First-principles data

hybrid DFT (HSE06) gives a W-on-Ti substitution in rutile titanium dioxide (charge 0, spin 1, about Cs symmetry, nucleus: Ti with 6 O at 1.93 to 2.00 Å, 3.56 Å from the atom with the most spin) (remark: hardly checked against measurements for such a metal; much of the isotropic part may be the PAW potential's error; the orbital term is left out, and may be large) a ⁴⁷Ti hyperfine matrix eigenvalue with the smallest absolute value of -5.94 MHz, a ⁴⁷Ti hyperfine matrix eigenvalue with the second-largest absolute value of -6.17 MHz, a principal titanium-47 hyperfine parameter of greatest magnitude of -6.56 MHz and a core correction A_1c to the isotropic ⁴⁷Ti HFCC of 1.25 MHz.

hybrid DFT (HSE06) predicts that a F-on-C substitution adjacent to a Ti-on-Si substitution in 4H-silicon carbide (4H polytype, charge 0, spin 1/2, on the hexagonal site of Si and the quasi-cubic site of C, about Cs symmetry, nucleus: Ti with 3 C at 1.99 to 2.08 Å and 1 F at 2.02 Å, part of the defect and with the most spin) (remark: transition-metal guests' couplings missed their lab check; much of the isotropic part may be the PAW potential's error; the orbital term is left out, and may be large) has a ⁴⁷Ti hyperfine matrix eigenvalue with the smallest absolute value of -4.76 MHz, a ⁴⁷Ti hyperfine matrix eigenvalue with the second-largest absolute value of 10.3 MHz, a principal titanium-47 hyperfine parameter of greatest magnitude of 33.8 MHz and a core correction A_1c to the isotropic ⁴⁷Ti HFCC of 28.9 MHz.